Calculated properties

1. PdAlPaO6 in P312: r²SCAN Pa 5f PDOS per atom integrated over occupied states 1.4, band center ε_5f − E_VBM of occupied Pa states -2.15 eV, O 2p PDOS per atom integrated over occupied states 4.8, band center ε_2p − E_VBM of occupied O states -2.74 eV
2. InTiNbO6 in P-31c: r²SCAN Nb 4d PDOS per atom integrated over occupied states 2.5, band center ε_4d − E_VBM of occupied Nb states -3.53 eV, O 2p PDOS per atom integrated over occupied states 4.9, band center ε_2p − E_VBM of occupied O states -2.14 eV
3. InPuCl5 in P1: r2SCAN+U Cl 3p PDOS per atom integrated over occupied states 5.4, band center ε_3p − E_VBM of occupied Cl states -2.64 eV
4. La2Ir4Sn3Ge in P-4m2: r²SCAN Sn 5s PDOS per atom integrated over occupied states 1.3, centroid of the occupied Sn 5s PDOS (EF = 0) -8.11 eV, Sn 5p PDOS per atom integrated over occupied states 2.6, centroid of the occupied Sn 5p PDOS (EF = 0) -3.49 eV, Ge 4s PDOS per atom integrated over occupied states 1.4, centroid of the occupied Ge 4s PDOS (EF = 0) -8.89 eV
5. Rb5Te2Br2 in Cmce: r2SCAN+rVV10 Br 4p PDOS per atom integrated over occupied states 5.8, band center ε_4p − E_VBM of occupied Br states -3.46 eV
6. K4GeBr6 in P4/mnc: r2SCAN+rVV10 K 3p PDOS per atom integrated over occupied states 6.0, band center ε_3p − E_VBM of occupied K states -13.06 eV, Ge 4s PDOS per atom integrated over occupied states 1.9, band center ε_4s − E_VBM of occupied Ge states -6.22 eV, Ge 4p PDOS per atom integrated over occupied states 1.7, Br 4p PDOS per atom integrated over occupied states 5.6
7. ZrCl4 in Pca2_1: r2SCAN+rVV10 Zr 4d PDOS per atom integrated over occupied states 2.4, Cl 3p PDOS per atom integrated over occupied states 5.3, band center ε_3p − E_VBM of occupied Cl states -1.43 eV
8. ZrTiIn2 in P4/mmm: r²SCAN In 5p PDOS per atom integrated over occupied states 2.4, centroid of the occupied In 5p PDOS (EF = 0) -3.10 eV
9. BaSeS in Cccm: r2SCAN+rVV10 Ba 5p PDOS per atom integrated over occupied states 6.0, band center ε_5p − E_VBM of occupied Ba states -12.48 eV, Se 4p PDOS per atom integrated over occupied states 4.7, band center ε_4p − E_VBM of occupied Se states -2.20 eV, S 3p PDOS per atom integrated over occupied states 4.9, band center ε_3p − E_VBM of occupied S states -2.33 eV
10. Hf5Ir3 in P63/mcm: r²SCAN Hf 5d PDOS per atom integrated over occupied states 3.0, centroid of the occupied Hf 5d PDOS (EF = 0) -2.61 eV, Ir 5d PDOS per atom integrated over occupied states 7.9, centroid of the occupied Ir 5d PDOS (EF = 0) -3.40 eV
11. Ni(VO)2(PO4)2 in P2_1/c: r2SCAN+U O 2p PDOS per atom integrated over occupied states 5.0, band center ε_2p − E_VBM of occupied O states -4.21 eV
12. Ra5SrS6 in C2/m: r2SCAN+rVV10 S 3p PDOS per atom integrated over occupied states 5.5, band center ε_3p − E_VBM of occupied S states -0.70 eV